Computed values

- LaMg10Ag2 (Fmmm): DFT (r2SCAN) density 3.37 g/cm³, energy above competing phases 9 meV/atom, cohesive energy 2.19 eV/atom, states at Fermi level 0.49 per eV per atom